At the r2SCAN level, the intrinsic stacking fault on (111) in BAs in F-43m (under 3% tensile strain along the plane's normal, counting the work against that constant stress, repeated every 48 Å) (remark: not checked against measurements) shows a calculated Eg without the fault of 1.311 eV. At the HSE06 on r²SCAN geometries level, the prismatic stacking fault on (11-20) in GaAs in P63mc (with a shift of 1/2[1-101], repeated every 30 Å) (remark: not checked against measurements) shows a calculated Eg without the fault of 1.349 eV. At the HSE06 on r²SCAN geometries level, the intrinsic stacking fault (ISF) on (111) in InSb (indium(III) antimonide) in F4̄3m (image separation of 53 Å) (remark: the cell has little or no gap) shows a calculated Eg without the fault of 0.251 eV. At the r2SCAN level, the (0001) lamella of four cubic-stacked layers in InAs (indium(III) arsenide) in P6₃mc (interface pair recurring every 57 Å) (remark: not checked against measurements) shows a calculated Eg without the fault of 0.139 eV.